| Formula | Case | Functional | Remark | Desorption energy of the etch product [eV] |
|---|---|---|---|---|
| clean (0001)-oriented surface of La₂O₃ in the hexagonal phase | reaction LaCl3(PMe3)* + 3 H* (on O) → La vacancy holding 3 H + LaCl3(PMe3)(g) at a top La atom (originally bonded to 6 O), lateral cell area of 1.20 nm² | ωB97M-V//r2SCAN+rVV10 | not checked against measurements; a state may be metastable | 4.89 |